First-principles data

crystal & system & theory & result \\
\hline
4H-silicon carbide & cadmium substituting for silicon, 4H polytype, charge 0, spin 1, on the hexagonal site of Si, about Cs symmetry, nucleus: Si with 4 C at 1.86 to 1.89 Å, 1.86 Å from the atom with the most spin & PBEsol on HSE06 geometries & Voronoi atomic spin population ρ 0.013 electrons \\
the product complex of the gas-phase protolysis Ni(CH2CHCH2)2 + CH3CH2OH → Ni(CH2CHCH2)(CH3CH2O) + CH3CHCH2 & singlet & ωB97X-D3(BJ) & r_Ni–C (bond cleaved in the reaction) 2.12 Å; Ni-C Mayer bond order (bond broken by the reaction) 0.92; r_H–O (bond cleaved in the reaction) 2.52 Å; H-O Mayer bond order (bond broken by the reaction) 0.00; r_Ni–O (bond formed during the reaction) 1.82 Å; Ni–O Mayer BO (bond made in the reaction) 0.72 \\